Compound & Space group & Method & Calculated band gap [eV] \\
\hline
In$_2$Ga$_2$BN$_5$ & R3m, No. 160 & LDA & 0.31 \\